As2Ba3In2P2 (Cm), (001) plane strained biaxially by +1.5%
functional: evGW@r2SCAN
calculated smallest direct gap: 1.202 eV